Calculated properties

When the Sn_{Hf}–Sr_{Hf} center in m-hafnium dioxide (charge -1, spin 1/2, about C1 symmetry, nucleus: Hf with 7 O at 1.98 to 2.33 Å, 2.19 Å from the atom with the most spin) is calculated with r2SCAN on HSE06 geometries (remark: this charge is never the stable one; the isotropic part lacks core polarization), the isotropic hyperfine coupling constant of ¹⁷⁷Hf is -20.3 MHz and the ¹⁷⁷Hf dipolar HFC A_dip (A∥ = A_iso + 2A_dip) is -0.81 MHz.